β-gallium oxide, selenium substitutional on oxygen (Se_O), charge 0, on the O site with 3 Ga at 1.84 to 1.94 Å, atom: Ga with 3 O at 1.82 to 1.85 Å and 1 Se at 2.27 Å, 2.3 Å from the defect by r2SCAN meta-GGA -> ground-state partial charge on gallium from Bader analysis 1.73 e, Δq_Bader(Ga) relative to the pristine bulk -0.18 e
zinc-blende GaAs in F-43m, Si on As's site next to interstitial H, charge 0, atom: Ga with 1 Si at 2.38 Å and 3 As at 2.46 Å, 2.4 Å from the defect by r2SCAN meta-GGA -> ground-state partial charge on gallium from Bader analysis 0.51 e, Δq_Bader(Ga) relative to the pristine bulk -0.16 e
InGaZnO₄ (amorphous, bare surface), surface Ga atom (bonded to 3 O, and to C of the adsorbate; 1.5 Å below the adsorbate-free surface's top heavy atom) beside reacted GaMe3 (split into C2H6Ga (on O) and CH3 (on Ga)), surface coverage 0.86 nm⁻² by r2SCAN on r2SCAN+rVV10 geometries (remark: one small patch, and a learned potential made the glass; other products may be lower) -> initial-state Bader charge of Ga (no core hole) 1.68 e, Ga Bader charge (core-hole state, incl. hole charge) 2.03 e
GaN (gallium nitride), phosphorus substitutional on nitrogen next to the nitrogen vacancy (P_N–V_N), charge state +3 by r2SCAN meta-GGA -> Ga Bader charge (one atom, 1.6 Å from the defect center) 1.26 e, Ga Bader charge (one atom, 2.4 Å from the defect center) 1.48 e, Ga Bader charge averaged over 2 atoms located 2.8 Å from the center of the defect 1.50 e, N Bader charge (one atom, 2.9 Å from the defect center) -1.58 e, Ga Bader charge averaged over 2 atoms located 3.4 Å from the center of the defect 1.46 e, N Bader charge averaged over 2 atoms located 3.5 Å from the center of the defect -1.58 e
pristine Ir(111), Ga atom (bonded to 3 C) of intact adsorbed GaMe3, surface coverage 0.98 nm⁻² by r2SCAN on r2SCAN+rVV10 geometries (remark: at best metastable, as a reacted form is lower; a charge-transfer final state, so the main line may lie higher) -> Ga Bader charge (core-hole state, incl. hole charge) 1.26 e, gain in QTAIM electron population of the adsorbate due to the core hole (exaggerates the charge transfer) 0.67
an extra Ga atom in hydrogenated amorphous carbon (a-C:H) with 36% H, charge 0, mean over cells' lowest sites by r2SCAN meta-GGA (remark: the glass is a bond-switching model; charge or spin leaves the guest in some cells) -> Bader charge on the Ga atom 1.19 e, total magnetic moment 1 μ_B